r2SCAN+rVV10 predicts that the reaction Zn-O + NH3 → Zn-NH2 + H-O of one molecule with one Zn-O bond in non-crystalline ZnSnO3 (at a typical 1.91 Å Zn–O bond (attacked Zn with CN = 4 to O, leaving O bound to 2 Zn + 1 Sn, angles 103° and 117° to the bond), initial state with the molecule next to it) (remark: a learned potential made the glass; other bonds change too) has a Bader charge of the attacked Zn of 1.27 e, a Bader charge of the leaving O of -1.27 e, a Bader charge of the molecule's N of -1.37 e and a Bader charge of the transferred H of 0.53 e.